Simulation summary

gold in place of an tantalum atom in amorphous Ta40W35Si25, site-averaged | RPBE on r²SCAN geometries (remark: not checked against measurements; a learned potential made the glass; only 2 sites gave a value) | substitutional energy with respect to bulk gold and bulk tantalum 1.18 eV